Compound  Case  Theory  Remark  Arrhenius activation energy of the reaction from the adsorbed state (250 °C) [eV]  Log10 of the rate constant of the reaction from the adsorbed state in s⁻¹ (250 °C)  Log10 of the reverse rate constant in s⁻¹ (250 °C)  Log10 of the forward rate per site in s⁻¹, ignoring the reverse reaction (250 °C)
methylated amorphous SiO2 with 2.8 × 10¹⁴ Si-CH3/cm² and 1.4 × 10¹⁴ OH/cm² (SiOCH model)  reaction O-H* + Ru(C6H6)(chd) → O-Ru(C6H6)(chd·H)* (Ru(C6H6)(chd) = (benzene)(1,3-cyclohexadiene)ruthenium) at a full inhibitor layer of (dimethylamino)trimethylsilane (bound by SiMe3(NMe2) + H* → SiC3H9* + C2H7N; 0.7 per nm²), A = 1.45 nm², P = 10 Pa  transition-state theory on optB88-vdW//r²SCAN+rVV10  not checked against measurements; one patch of a glass that a learned potential made; the slab may have a lower form; with estimated vibrations  1.55  -3.4  3.0  -10.2